With r²SCAN, we obtain for the (20-21) surface of hexagonal Mg2Ni (space group P6222) (no spin) a work function of 3.70 eV.